trigonal O9 Ru1 Sr3 Ti1 Zr1 in P3m1 was studied in GGA-PBEsol (remark: doubtful: the cell and its end members may not have kept one structure), where its energy of mixing from Sr3Ti2RuO9 and Sr3Zr2RuO9 in the P-3m1 structure equals 1.211 meV/atom.